According to ωB97M-V/C-PCM//B3LYP-D4, water-induced Si–Br scission in SiH3-Br under aqueous conditions (in neat water with 3 additional explicit waters, associative route) (remark: this method missed its lab check; no saddle was found, so a constrained structure stands in for it; in ωB97M-V/SMD it lies below a neighboring minimum, so is no barrier from that side) has a ΔG‡(TS1) vs. separated reactants (Si–O formation, 25 °C) of 21.7 kJ mol⁻¹.
At the ωB97M-V/SMD//B3LYP-D4 level, OH⁻-induced splitting of Si(OSiH3)2F-OSiH3 (SiO2 model cluster) at its Si–O bond under aqueous conditions (associative attack at 1 molar etchant, with 3 more water molecules included explicitly) (remark: this method missed its lab check; no saddle was found, so a constrained structure stands in for it) shows a ΔG‡(TS1) vs. separated reactants (Si–O formation, 25 °C) of 42.0 kJ mol⁻¹.